Simulation summary

We ran r2SCAN+rVV10 on NiAs-type magnesium telluride and found that its volumetric mass density is 4.85 g/cm^3, its ΔE vs. competing phases is 23 meV per atom and its cohesive energy per atom is 3.17 eV atom⁻¹. In experiments on MgTe (phase not stated), the cohesive energy is 132 kcal/mol, or 2.86 eV per atom (four-coordinate structure). In experiments on MgTe (wurtzite, P63mc), the density is 3.85 g/cm³. We ran r2SCAN on LiTi4N5 in C2/m and found that its volumetric mass density is 4.78 g/cm^3, its ΔE vs. competing phases is 8 meV per atom, its cohesive energy per atom is 6.21 eV atom⁻¹ and its density of states at the Fermi energy is 0.29 per eV per atom. We ran r2SCAN on BaO8P2Th in C2/c and found that its net spin moment is 0.0 μB per atom. When NbRh5Ti6 in Immm is calculated with r2SCAN, the ΔEf is -0.7 eV atom⁻¹. When holmium pentaphosphide (HoP5) in P21/m is calculated with r2SCAN, the ΔEf is -0.6 eV atom⁻¹. We ran r2SCAN on a (010)-oriented Al5Fe6Ga surface in Cmmm (remark: on the FeAl side of (010), next to Al and Fe) and found that its N2 dissociation barrier relative to the adsorbed molecule at the r2SCAN level is 1.61 eV, its dissociative adsorption barrier of gas-phase N2 (r2SCAN) is 1.28 eV, its E_ads(dissociated N2, adjacent fragments, r2SCAN) is -2.05 eV and its transition-state energy ETS for dissociative adsorption of N2 (r²SCAN) is 1.275 eV. When a (001)-oriented AsCsNi surface in P4/nmm is calculated with r2SCAN+rVV10, the surface energy γ is 0.1 J/m². We ran HSE06 on O8SnTi3 in Immm and found that its Nv*K* (electrons, HSE06) is 1.5, its minimum eigenvalue of the electron effective mass tensor at the HSE06 level is 0.65 mₑ, its me* (HSE06, heaviest direction) is 5.59 mₑ, its smallest HSE06 direct gap between the first and second conduction bands near the band edge is 0.18 eV, its assured Fermi surface complexity factor for electrons from HSE06 is 1.5 and its assured HSE06 electron DOS effective mass is 1.25 mₑ.